Within HSE06-D3(BJ)//r2SCAN+rVV10, bis(acetylacetonato)dicarbonylruthenium adsorbed on OH-terminated amorphous Al2O3 (7.2 OH nm⁻²) (2.22 nm² cell) (remark: not checked against measurements; one patch of a glass that a learned potential made; the slab has a lower form) is found to have a molecular ΔE_ads (negative for binding) of -1.58 eV.
Within optB88-vdW//r2SCAN+rVV10, tetrakis(dimethylamido)hafnium adsorbed on a full inhibitor layer of p-toluidine (bound by toluidine + OH* → C7H8N* + H2O; 4.2 per nm²) on OH-terminated amorphous HfO2 (6.7 OH nm⁻²) (1.19 nm² cell) (remark: not checked against measurements; one patch of a glass that a learned potential made) is found to have a molecular ΔE_ads (negative for binding) of -0.92 eV.
Within rev-vdW-DF2//r2SCAN+rVV10, MoCl5 adsorbed on a full inhibitor layer of diethyl disulfide (bound by Et2S2 → 2 C2H5S*; 2.8 per nm²) on TiN (100), bare (1.78 nm² cell) (remark: not checked against measurements; its electronic state is in doubt; the adsorbed precursor is ionized, so this holds only at about one per cell) is found to have a molecular ΔE_ads (negative for binding) of -1.16 eV.
Within r2SCAN+rVV10, tricarbonyl(trimethylenemethane)ruthenium adsorbed on a full inhibitor layer of (dimethylamino)trimethylsilane (bound by SiMe3(NMe2) + H* → SiC3H9* + C2H7N; 3.3 per nm²) on Si0.5Ge0.5(100), with OH on each dimer's Si and H on its Ge, on alternate sides of the row (1.22 nm² cell) (remark: not checked against measurements; one random arrangement of the alloy) is found to have a molecular ΔE_ads (negative for binding) of -0.48 eV.
Within optB88-vdW//r2SCAN+rVV10, tetrakis(dimethylamido)hafnium adsorbed on a full inhibitor layer of octylphosphonic acid (bound by OctPO3H2 → PC8H18O3* + ½ H2; 5.4 per nm²), less one molecule per cell, on bare W(110) (1.48 nm² cell) (remark: not checked against measurements; the reference layer relaxed to a lower form) is found to have a molecular ΔE_ads (negative for binding) of -0.74 eV.
Bis(ethylcyclopentadienyl)ruthenium adsorbed on a full inhibitor layer of butyl(dimethylamino)dimethylsilane (bound by SiMe2(nBu)(NMe2) → SiC8H20N* + ½ H2; 1.3 per nm²) on pristine Cu(111) (1.48 nm² cell) was studied in r2SCAN+rVV10 (remark: not checked against measurements), where its molecular ΔE_ads (negative for binding) equals -0.89 eV.
Bis(ethylcyclopentadienyl)ruthenium adsorbed on a full inhibitor layer of CF3C2H4SH (bound by CF3C2H4SH → C3H4SF3* + ½ H2; 5.7 per nm²), less one molecule per cell, on bare Ru(0001) (1.57 nm² cell) was studied in rev-vdW-DF2//r2SCAN+rVV10 (remark: not checked against measurements; the reference layer relaxed to a lower form), where its molecular ΔE_ads (negative for binding) equals -0.63 eV.
Mo(CO)6 adsorbed on a full inhibitor layer of octylphosphonic acid (bound by OctPO3H2 + OH* → PC8H18O3* + H2O; 4.1 per nm²), less one molecule per cell, on OH-terminated amorphous SiO2 (4.1 OH nm⁻²) (1.45 nm² cell) was studied in HSE06-D3(BJ)//r2SCAN+rVV10 (remark: not checked against measurements; one patch of a glass that a learned potential made; the reference layer relaxed to a lower form; the slab has a lower form), where its molecular ΔE_ads (negative for binding) equals -0.51 eV.
Tricarbonyl(2,3-dimethylbutadiene)ruthenium adsorbed on amorphous Si3N4 slab terminated by F (4.3 per nm²) and NH (4.3 per nm²) (1.16 nm² cell) was studied in HSE06-D3(BJ)//r2SCAN+rVV10 (remark: not checked against measurements; one patch of a glass that a learned potential made; the slab has a lower form), where its molecular ΔE_ads (negative for binding) equals -0.90 eV.
H2 adsorbed on amorphous Ta2O5 with 4.7 OH/nm² after Ru(chd)(CO)3 → Ru(chd)(CO)2* + CO (1.27 nm² cell) was studied in ωB97M-V//r2SCAN+rVV10 (remark: not checked against measurements; one patch of a glass that a learned potential made; the precursor's own reaction is doubtful; the slab has a lower form), where its molecular ΔE_ads (negative for binding) equals -0.11 eV.
Within r2SCAN+rVV10, H2 adsorbed on a full inhibitor layer of acetic acid (bound by AcOH + OH* → C2H3O2* + H2O; 3.4 per nm²) on amorphous WO3 with 4.1 OH per nm² (a model of tungsten's native oxide) (1.46 nm² cell) (remark: this method missed its lab check on layers' densities and losses; one patch of a glass that a learned potential made; the reference surface relaxed to a lower form) is found to have a molecular ΔE_ads (negative for binding) of -0.11 eV.